Calculated properties

With r2SCAN meta-GGA, we obtain for niobium at the coincidence-lattice interface of copper (111) with the nitrogen-terminated (111) face of TiN (optimal segregation site, A = 0.66 nm² per solute, coincidence lattice of 4:3 surface meshes, azimuthal rotation 30°, TiN strained by -2.4% and -2.4%) (remark: an idealized interface, with no sites tried inside the TiN; the two sides sheared, so it depends on the coverage) a shortest Nb-N distance from the solute of 2.01 Å, a shortest Nb-Cu distance from the solute of 2.57 Å, an atoms-in-molecules (AIM) charge of the Nb solute atom of 1.78 e, a Hirshfeld spin moment of the Nb solute of 0.00 Bohr magnetons and a Voronoi volume of the Nb solute of 11.1 Å^3.